Simulation summary

Calculations on a neutral vacancy on the indium sublattice (V_In) in hexagonal Au3Ag2In (P-6m2, #187) (24-atom cell, from the pure elements) with PBEsol+D3(BJ) (remark: doubtful: it includes the strain energy of another functional's geometry) yield a formation enthalpy of 0.89 eV.
Calculations on orthorhombic HfTa3Ge2 (Fmm2, #42) with PBEsol yield a N(E) within ~0.4 eV of EF of 0.568 states/eV per atom.
Calculations on tin at the zinc position (Sn_Zn) in tetragonal Zn2SiO4 (I-42d, #122) (1 in 8) with r2SCAN yield a calculated maximum bandgap in the neighbourhood of the Fermi energy of 2.139 eV and a calculated gap between the highest occupied and lowest unoccupied levels of 2.139 eV. As measured, undoped Zn2SiO4 (willemite, R-3) has a band gap of 5.4 eV.
Calculations on a neutral vacancy on the tungsten sublattice (v_W) (site 2 of 3) in orthorhombic VW3N4 (Pmm2, #25) (32-atom cell) with PBEsol+DMFT yield a maximum PM-phase persistent d-shell moment of 0.237 μ_B and a maximum equal-time d-shell moment of 1.758 μ_B.